Simulation summary

r2SCAN meta-GGA gives As on Ga's site with added H near the interface of Al2O3 on cation-terminated In0.5Ga0.5As(001) (depth 9.3 Å in In0.5Ga0.5As from interface 2, between its lower cation-terminated (001) face and Al2O3) (remark: one site in one model; the passivant doesn't stay bonded at the defect; not checked against measurements) a binding energy (positive if bound) relative to interstitial H 7.3 Å into the In0.5Ga0.5As (Fermi level at the VBM of In0.5Ga0.5As) of 0.63 eV, a binding energy (positive if bound) relative to interstitial H 7.3 Å into the In0.5Ga0.5As (Fermi level at mid-gap of In0.5Ga0.5As) of 0.73 eV and a binding energy (positive if bound) relative to interstitial H 7.3 Å into the In0.5Ga0.5As (Fermi level at the CBM of In0.5Ga0.5As) of 0.82 eV.